Simulation summary

GeS2 (space group P42/nmc), start: r²SCAN / G₀W₀@r2SCAN / minimum over k of E_c(k) − E_v(k) in r2SCAN-based G0W0: 2.92 eV / offset of the smallest direct gap above the band gap in G0W0 starting from r2SCAN: 0.18 eV
K2PbCl6 (space group Fm-3m), start: r²SCAN / G₀W₀@r2SCAN / minimum over k of E_c(k) − E_v(k) in r2SCAN-based G0W0: 3.36 eV / offset of the smallest direct gap above the band gap in G0W0 starting from r2SCAN: 0.00 eV